We ran PBE0-D3(BJ) on the gas-phase reaction SiF3(NEt2) → SiF2(NEt2) + F and found that its Si-F distance to the leaving ligand in the reactant is 1.582 Å, its total Wiberg-Mayer bond order to the leaving ligand is 0.67, its relaxed force constant of the bond that breaks is 555 N/m, its Bader charge on the leaving ligand in the reactant is -0.85 e and its electronic dissociation energy to unrelaxed fragments is 663 kJ/mol.
When the gas-phase reaction SiF3Cl → SiF2Cl + F is calculated with PBE0-D3(BJ), the Si-F distance to the leaving ligand in the reactant is 1.566 Å, the total Wiberg-Mayer bond order to the leaving ligand is 0.69, the relaxed force constant of the bond that breaks is 611 N/m, the Bader charge on the leaving ligand in the reactant is -0.84 e and the electronic dissociation energy to unrelaxed fragments is 653 kJ/mol.
When the gas-phase reaction SiF3(NEtMe) → SiF2(NEtMe) + F is calculated with PBE0-D3(BJ), the Si-F distance to the leaving ligand in the reactant is 1.582 Å, the total Wiberg-Mayer bond order to the leaving ligand is 0.67, the relaxed force constant of the bond that breaks is 556 N/m, the Bader charge on the leaving ligand in the reactant is -0.85 e and the electronic dissociation energy to unrelaxed fragments is 664 kJ/mol.